DFT results

With r2SCAN+rVV10, we obtain for Al2SbAsO8 (P2) a formation energy of -2.28 eV per atom.
Calculations on Ni3Te (No. 194) with r2SCAN+rVV10 yield a formation energy of 0.09 eV per atom.
With HSE06, we obtain for Bi16GeSi11O49 (No. 1) a formation energy of -1.94 eV per atom.
With r²SCAN, we obtain for Al4Cu9Sr (No. 140) a formation energy of -0.25 eV per atom.
Calculations on Mo5N6 (No. 182) (no spin) with r2SCAN+rVV10 yield a formation energy of -0.68 eV per atom.
With PBEsol, we obtain for PdGe (No. 129) a formation energy of -0.47 eV per atom.
Calculations on Hg2AgCsSi2Te6 (No. 2) with r2SCAN+rVV10 yield a formation energy of -0.31 eV per atom.
Calculations on ZrMgSr3O6 (No. 167) with r²SCAN yield a formation energy of -3.16 eV per atom.
With r²SCAN, we obtain for Ti7HfN8 (No. 225) a formation energy of -1.92 eV per atom.
With r2SCAN+rVV10, we obtain for Sn4Ru8Ta3TiSr2K (No. 123) a formation energy of -0.46 eV per atom.
Calculations on Fe3As (No. 223) with r²SCAN yield a formation energy of -0.03 eV per atom.
With r²SCAN, we obtain for ScHf2In2N2 (P-3m1) (no spin) a formation energy of -1.27 eV per atom.
With r²SCAN, we obtain for MoNbTi (No. 107) a formation energy of -0.06 eV per atom.
With r²SCAN, we obtain for Mn2As2O7 (No. 5) a formation energy of -1.64 eV per atom.
With r²SCAN, we obtain for Ta3NbPbB4 (Immm) a formation energy of -0.68 eV per atom.
Calculations on VCd28Li3Se32 (No. 146) with r2SCAN+rVV10 yield a formation energy of -0.75 eV per atom.
With r²SCAN, we obtain for GaNb2C MAX phase a formation energy of -0.60 eV per atom.
With r²SCAN, we obtain for Be2Ti3N4 (R-3m) a formation energy of -1.54 eV per atom.
With HSE06, we obtain for Ca4CN4 (No. 10) a formation energy of -0.81 eV per atom.
Calculations on Hg5Hf9C8 (No. 12) with r²SCAN yield a formation energy of -0.82 eV per atom.
Calculations on Bi11TlO6F24 (No. 1) with r2SCAN+rVV10 yield a formation energy of -2.35 eV per atom.
With r2SCAN+rVV10, we obtain for TiS (No. 160) a formation energy of -1.43 eV per atom. Measurements on TiS (NiAs type, P63/mmc) find a formation enthalpy of -271.96 kJ/mol (298 K).
With r2SCAN+rVV10, we obtain for Na4PtO4H2 (No. 65) a formation energy of -1.30 eV per atom.
Calculations on Ni2CsSi2 (No. 139) with r²SCAN yield a formation energy of -0.15 eV per atom.
Calculations on Ga16Co7Zr (No. 139) with r²SCAN yield a formation energy of -0.16 eV per atom.
Calculations on In2Mg3Cl8 (No. 164) with r2SCAN+rVV10 yield a formation energy of -1.81 eV per atom.
With vdW-DF-cx, we obtain for BSe (R-3m) a formation energy of -0.17 eV per atom.
With r²SCAN, we obtain for Zr3TaC4 (Cmmm) a formation energy of -0.96 eV per atom.
Calculations on IrZrAs (No. 62) with r²SCAN yield a formation energy of -0.99 eV per atom.
Calculations on TaLiTeO6 (No. 146) with r²SCAN yield a formation energy of -2.08 eV per atom.
Calculations on Ti8Hf4Pd3AgS24 (No. 162) with r²SCAN yield a formation energy of -1.42 eV per atom.
Calculations on Sc15Zr21B4C36 (Cm) with r²SCAN yield a formation energy of -0.80 eV per atom.